DFT results

unpassivated a-Al2O3 slab without adsorbates, (dimethylamino)trimethylsilane adsorbed, cell footprint 1.11 nm², gas pressure set to 10 Pa / transition-state theory on ωB97M-V//r2SCAN+rVV10 (remark: not checked against measurements; one patch of a glass that a learned potential made) / log10 of the equilibrium fractional coverage by the intact molecule, ignoring reactions (250 °C) 0.0
amorphous Si3N4 surface with 4.3 NH2 nm⁻² and 4.3 NH nm⁻², bis(cyclopentadienyl)dihydridomolybdenum adsorbed, cell footprint 1.16 nm², gas pressure set to 10 Pa / transition-state theory on r2SCAN+rVV10 (remark: not checked against measurements; one patch of a glass that a learned potential made; the slab has a lower form) / log10 of the equilibrium fractional coverage by the intact molecule, ignoring reactions (250 °C) -5.7
clean tungsten (110) surface, HfCl4 adsorbed on a full inhibitor layer of 3-hexyne (bound by hexyne → C6H9* + ½ H2; 3.4 per nm²), less one molecule per cell,, cell footprint 1.48 nm², gas pressure set to 10 Pa / transition-state theory on optB88-vdW//r2SCAN+rVV10 (remark: not checked against measurements; with estimated vibrations) / log10 of the equilibrium fractional coverage by the intact molecule, ignoring reactions (250 °C) -6.4
amorphous HfO2 with 6.7 OH/nm², bis(cyclopentadienyl)dimethylhafnium adsorbed on a full inhibitor layer of acetic acid (bound by AcOH + OH* → C2H3O2* + H2O; 6.7 per nm²), less one molecule per cell,, cell footprint 1.19 nm², gas pressure set to 10 Pa / transition-state theory on rev-vdW-DF2//r2SCAN+rVV10 (remark: not checked against measurements; one patch of a glass that a learned potential made; with estimated vibrations) / log10 of the equilibrium fractional coverage by the intact molecule, ignoring reactions (250 °C) -8.7
low-cristobalite SiO2(101) carrying 4.9 surface-bound Cl per nm², butanethiol adsorbed, cell footprint 1.63 nm², gas pressure set to 10 Pa / transition-state theory on HSE06-D3(BJ)//r2SCAN+rVV10 (remark: not checked against measurements) / log10 of the equilibrium fractional coverage by the intact molecule, ignoring reactions (250 °C) -8.9
clean ruthenium (0001) surface, bis(ethylcyclopentadienyl)ruthenium adsorbed on a full inhibitor layer of methanesulfonic acid (bound by MeSO3H → CH3SO3* + ½ H2; 5.7 per nm²), cell footprint 1.57 nm², gas pressure set to 10 Pa / transition-state theory on r2SCAN+rVV10 (remark: not checked against measurements; the reference layer relaxed to a lower form; with estimated vibrations) / log10 of the equilibrium fractional coverage by the intact molecule, ignoring reactions (250 °C) -7.1
clean copper (111) surface, H2 adsorbed on a full inhibitor layer of butylphosphonic acid (bound by BuPO3H2 → PC4H10O3* + ½ H2; 5.4 per nm²), cell footprint 1.48 nm², gas pressure set to 10 Pa / transition-state theory on optB88-vdW//r2SCAN+rVV10 (remark: r2SCAN+rVV10 missed its lab check on layers' densities and losses; includes a rearrangement of the surface) / log10 of the equilibrium fractional coverage by the intact molecule, ignoring reactions (250 °C) -6.4
bare TiN(100) slab, bis(cyclopentadienyl)ruthenium adsorbed on a full inhibitor layer of butanal (bound by butanal → C4H7O* + ½ H2; 5.6 per nm²), less one molecule per cell,, cell footprint 1.78 nm², gas pressure set to 10 Pa / transition-state theory on rev-vdW-DF2//r2SCAN+rVV10 (remark: not checked against measurements; with estimated vibrations) / log10 of the equilibrium fractional coverage by the intact molecule, ignoring reactions (250 °C) -8.6
bare Mo(110), tetraisopropoxohafnium adsorbed, 1.54 nm² cell, gas at 10 Pa / transition-state theory on optB88-vdW//r2SCAN+rVV10 (remark: not checked against measurements) / log10 of the equilibrium fractional coverage by the intact molecule, ignoring reactions (250 °C) 0.0